PBEsol predicts that NaLiMn3Te4 (Cm) has a formation energy of -0.19 eV per atom.

LDA gives SrPd2GaSn (P4/nmm) (remark: doubtful: it includes the strain energy of another functional's geometry) a formation energy of -0.73 eV per atom.

BEEF-vdW predicts that Ba2PtSi (R3m) (remark: doubtful: it includes the strain energy of another functional's geometry) has a formation energy of -0.67 eV per atom.

r2SCAN predicts that K6O2Se (P-31m) has a formation energy of -1.16 eV per atom.